Calculated properties

compound  symmetry  case  functional  remark  substitution energy [eV]
Ga2In2SeTe3  P3m1, #156  Pb substituting for In (site 1 of 2), site fraction 1/8  LDA  doubtful: it includes the strain energy of another functional's geometry  1.01
MoS3TaTe  P2/m, #10  Sb substituting for Mo, site fraction 1/4  vdW-DF  doubtful: it includes the strain energy of another functional's geometry  3.47
AuClI2Rb4  P2/m, #10  S substituting for Cl, site fraction 1/4  r2SCAN+D3(BJ)-ATM  -  3.30
SbSeI (antimony selenoiodide)  P2_1/c, #14  Br substituting for I, site fraction 1/12  rev-vdW-DF2  -  -0.22